Computed values

Formula & Space group & Case & Theory & Remark & Result \\
\hline
LaHfRh2 & P4/mmm & (110) surface, 6.9 Å film & DFT-r2SCAN & - & DOS within ~0.2 eV of E$_{F}$ 0.689 states/eV per atom \\
(001) intermetallic La$_{2}$Rh$_{2}$Zn surface & No. 15 & 3.8-Å-thick slab & HISS & - & DOS within ~0.2 eV of E$_{F}$ 0.528 states/eV per atom \\
PuPd2Si2 & I4/mmm & (100) surface, 8.1 Å film & PBEsol+SOC & not the ground state & DOS within ~0.2 eV of E$_{F}$ 1.595 states/eV per atom; maximum local spin moment 4.963 μB; max. abs. orbital moment on a single atom 2.758 μB \\
(110) intermetallic MgLa$_{2}$Y surface & No. 99 & 7.8-Å-thick slab & MS-B86bl & - & DOS within ~0.2 eV of E$_{F}$ 1.384 states/eV per atom \\
Ag7In3 & C2/m & - & HISS & - & DOS within ~0.2 eV of E$_{F}$ 0.222 states/eV per atom \\
(100) intermetallic Au$_{5}$Ag$_{4}$ surface & No. 139 & 17.3-Å-thick slab & DFT-HSE06 & doubtful & DOS within ~0.2 eV of E$_{F}$ 0.290 states/eV per atom \\
(001) intermetallic Ba$_{3}$AuAg$_{3}$ surface & No. 12 & 15.9-Å-thick slab & optB88-vdW & - & DOS within ~0.2 eV of E$_{F}$ 0.553 states/eV per atom \\
(110) intermetallic Hf$_{2}$Ru surface & No. 123 & 6.8-Å-thick slab & DFT (LDA) & - & DOS within ~0.2 eV of E$_{F}$ 0.859 states/eV per atom \\